{"compound": "bare AlN(10-10)", "system": "N atom (in C3H8N; bonded to 2 C, and to Al of the surface) of reacted Hf(NEtMe)4 (split into C9H24HfN3 (on Al and N) and C3H8N (on Al)), coverage 0.59 per nm²", "method": "r²SCAN ΔSCF on r²SCAN+rVV10 geometries", "remark": "its lab check passed, but had no case like this; other products may be lower", "core-level N 1s binding energy (from the vacuum level of the adsorbate-free surface, calibrated to one measured line) [eV]": 402.74, "core-level N 1s binding-energy shift (relative to the substrate's own line) [eV]": 1.63, "initial-state part of the N 1s shift (relative to the substrate's own line) [eV]": 1.30, "final-state (screening) part of the N 1s shift (relative to the substrate's own line) [eV]": 0.33}
{"compound": "zircon-type hafnium orthosilicate", "system": "defect pair of fluorine at the oxygen position and fluorine at the oxygen position (FO–FO), charge +1, spin 1/2, about C2 symmetry, nucleus: Hf with 8 O at 2.11 to 2.31 Å, 5.52 Å from the atom with the most spin, mean of 2 alike", "method": "DD-PBE0 on HSE06 geometries", "remark": "this charge is never the stable one", "net spin on the atom (in its Voronoi cell) [electrons]": 0.001}
{"compound": "rupture of the Si–O bond of Si(OH)F2-OSiH3 (a molecular model of SiO2) on attack by acetic acid in water", "system": "3 extra explicit H2O, [etchant] = 1 M, associative pathway", "method": "LC-ωPBE-D3(BJ)/SMD//B3LYP-D4", "remark": "this method missed its lab check", "Gibbs energy of the product complex relative to the separated reactants (25 °C) [kJ/mol]": 42.3}
{"compound": "(N2)_i in a-InGaO (In:Ga = 1:5)", "system": "mean of void-adjacent sites", "method": "r²SCAN + transition-state theory", "remark": "a learned potential made the glass; not checked against measurements; a lower hop is often missed; one hop doesn't show how mobile it is", "log10 of the lowest-barrier hop's rate per second (charge 0, N2 moves to another place, at 100 °C)": -14.5, "log10 of the lowest-barrier hop's rate per second (charge 0, N2 moves to another place, at 250 °C)": -6.8, "log10 of the lowest-barrier hop's rate per second (charge 0, N2 moves to another place, at 400 °C)": -2.6}
{"compound": "substitutional Sn on the Si site 2.3 Å below the Mo/Si-terminated (110) surface of tetragonal MoSi2", "method": "BEEF-vdW on rescaled rev-vdW-DF2 geometries", "remark": "the same calculation in rev-vdW-DF2 missed its lab check on pure metals", "substitution energy (Sn taken from solid α-Sn, Si returned to solid Si) [eV]": 2.28, "segregation energy (from the like site 4.5 Å deep, negative if this site is favored) [eV]": 0.08}
{"compound": "bare RuAl(110) surface", "system": "C atom (bonded to H, 2 C and Pt, and to Al of the surface) of intact adsorbed Pt(MeCp)Me3, surface concentration Γ = 1.00 nm⁻²", "method": "PBEsol ΔSCF on r²SCAN+rVV10 geometries", "remark": "not checked against measurements; partly dissociated, with a bond stretched by over 18%; at best metastable, as a reacted form is lower", "core-level C 1s binding-energy shift (relative to C bonded to H, 2 C and Pt in gaseous Pt(MeCp)Me3, 1.42, 1.43 and 2.33 Å from its heavy neighbours, after adding the adsorbate-free surface's work function) [eV]": -1.48}
{"compound": "gas-phase dissociative ionization e⁻ + CoCp(CO)(NCMe) → Co(CO)(NCMe)⁺ + Cp + 2 e⁻", "system": "NCMe: acetonitrile", "method": "r²SCAN-D4//ωB97X-D3(BJ)", "remark": "not checked against measurements; a ground state's spin is unsure", "thermochemical threshold energy at 0 K [eV]": 9.01}
{"compound": "anatase (titania)", "system": "cobalt at the titanium position (CoTi), charge +2, spin 3/2, about C1 symmetry, nucleus: O with 3 Ti at 1.91 to 2.00 Å, 4.21 Å from the atom with the most spin, mean of 2 alike", "method": "HSE06 hybrid DFT", "remark": "a lower, rearranged state exists", "principal ¹⁷O hyperfine value (smallest in size) [MHz]": -0.48, "principal ¹⁷O hyperfine value (middle in size) [MHz]": -0.52, "principal ¹⁷O hyperfine value (largest in size) [MHz]": -6.01, "core-polarization part of the isotropic ¹⁷O hyperfine coupling [MHz]": 1.43}